We ran RPA@r2SCAN on monoclinic Mo$_{2}$VZrN$_{4}$ in P2/m (P2/m configuration, 22% heteroatomic pairs) and found that its total energy minus that of the P2/m configuration in which 44% of pairs are unlike is 10.47 meV atom⁻¹.